Simulation summary

Formula  Symmetry  Theory  Volume [Å³/atom]
K6BiH2I  No. 225  r²SCAN+rVV10  31.5
CaCo2B2  No. 180  r²SCAN  11.9
NeCoF3  No. 65  r²SCAN+U  11.2
PrOs4B4  No. 86  GGA-PBE  13.0